Computed values

Task: estimate the DFT (PBEsol) result for I substituting for Cl in BaVO3Cl in Pnma (1 in 8).
Answer: substitution energy 1.52 eV

Task: estimate the HSE06 hybrid DFT result for a (11-20) thin film of F₂TlV (thickness: approx. 10 Å, indexing: ordered cell, substitution: Ga for outermost Tl) (remark: doubtful).
Answer: density of states within about 0.2 eV of the Fermi level 0.128 states/eV per atom and spin polarisation near the Fermi level 1.28 %

Task: estimate the SOGGA result for a neutral Ag vacancy in AgZn4 in I4/mmm (25-atom cell, Ag-rich) (remark: doubtful: it includes the strain energy of another functional's geometry).
Answer: formation energy 0.83 eV

Task: estimate the rMS-RPBEl result for a (001) thin film of KNaSe₂Zn (thickness: approx. 8 Å, indexing: ordered cell, substitution: O for outermost Se).
Answer: calculated smallest direct gap 2.267 eV

Q: What does PET-MAD-S 1.6 (machine-learned potential) give for tetragonal Cu₂Ti₃W in P4/mmm?
A: The bulk modulus is 135 GPa.

Task: estimate the r2SCAN meta-GGA result for the (010) surface of Ag2CdSiS3Se in Cm (15.7 Å film).
Answer: surface energy 0.42 J/m²

Task: estimate the HSE06 hybrid DFT result for a (100)-oriented tetragonal FeRuTi₆ surface in I4/mmm (8.5 Å thick layer).
Answer: calculated band gap 0.00 eV

Q: What does DFT (PBEsol) give for cobalt-site rhodium (RhCo) in rhombohedral Co₃CuMg₂O₈ in R3m (1 of 6 replaced)?
A: The net spin moment of the cell is 4 μB and the largest spin moment on one atom is 0.391 μB.

Task: estimate the r²SCAN+D3(BJ) result for a neutral vacant selenium site (VSe) (site 4 of 7) in trigonal Pt₄SSe₇ in P3m1 (36-atom supercell, referenced to the pure elements).
Answer: formation energy 2.03 eV

Task: estimate the r2SCAN meta-GGA result for orthorhombic Al₄CoRu₃ in Fmmm.
Answer: density of states within about 0.4 eV of the Fermi level 0.631 states/eV per atom

Task: estimate the SevenNet-0 (machine-learned potential) result for a neutral C vacancy (site 4 of 6) in VSiC2 in P3m1 (48-atom cell, from the pure elements).
Answer: formation energy 1.13 eV

Task: estimate the r²SCAN+D3(BJ) result for a neutral vacant fluorine site (Va_F) (site 2 of 2) in monoclinic F₄H₄O₂RbV in C2/c (24-atom supercell).
Answer: net spin moment of the cell 5 μB and largest spin moment on one atom 2.218 μB

Q: What does DFT (PBEsol) give for monoclinic Ba₂O₉PbZr₃ in C2?
A: The formation energy is -3.11 eV per atom.

Q: What does HSE06 hybrid DFT give for a neutral As-on-N antisite (next to 1 Al and 3 Ga) in Ga3AlN2As2 in Pm (32-atom cell, from the pure elements) (remark: doubtful: it includes the strain energy of another functional's geometry)?
A: The formation energy is -0.75 eV.

Q: What does HSE06 hybrid DFT give for a neutral hydrogen interstitial (Hᵢ) in hexagonal P₃Ti₅ in P6₃/mcm (32-atom supercell)?
A: The density of states within about 0.4 eV of the Fermi level is 0.609 states/eV per atom.

Task: estimate the r2SCAN meta-GGA result for NiAs-type IrSn.
Answer: density of states within about 0.2 eV of the Fermi level 0.368 states/eV per atom and mean Fermi velocity 8.485 10⁵ m/s